Calculated properties

[hybrid DFT (HSE06)] F_O defect in amorphous InGaZnO4 with a low mass density of 4.75 g cm⁻³, at an O site originally bonded to Ga at 1.81 Å, In at 2.05 Å, In at 2.21 Å (remark: a learned potential made the glass; not checked against measurements; one site in one model; may include the glass's own relaxation): Ec − ε(-/+) = -0.27 eV